Calculated properties

When ordered YOBr$_{0.5}$Cl$_{0.5}$ in P4mm is calculated with PBE0@PBE, the calculated energy gap is 6.88 eV.